SiO2 (P21), at 8 GPa | HSE06 | calculated band gap: 7.83 eV; vs experimental value: SiO2 (amorphous, fused silica) at ambient pressure: band gap = 8.9 eV
SnZn2SiAs4 (I-42m, no. 121) | PET-OMAD-S (machine-learned potential) | volume: 23.1 Å³/atom